Simulation summary

Task: estimate the the study of adsorption in HSE06 (starting from r2SCAN's structures) result for the (1 1 0) face of Al2GeS (I-42d, No. 122).
Answer: HSE06-calculated hydrogen adsorption energy ΔE_H -0.08 eV